Task: estimate the r²SCAN+rVV10 result for monolayer SnS in the SnS-type structure (at +1% biaxial strain, uniform polarization reversal at fixed lattice, s is the path length over all atoms) (remark: not checked against measurements).
Answer: energy at s = 0.13 Å relative to the initial state 19.8 meV per 4-atom cell, energy at s = 0.33 Å relative to the initial state 87.8 meV per 4-atom cell, energy at s = 0.5 Å relative to the initial state 111.3 meV per 4-atom cell, energy at s = 0.71 Å relative to the initial state 90.8 meV per 4-atom cell and energy at s = 0.86 Å relative to the initial state 81.9 meV per 4-atom cell

Q: What does HSE06 give for F on O's site in amorphous In-Ga oxide (In:Ga = 1:2) (mean over sites, Fermi level at the conduction band minimum, against ½F2 and ½O2) (remark: a learned potential made the glass; not checked against measurements; some sites trap no further electrons)?
A: The E^f (q = +1) is -0.48 eV.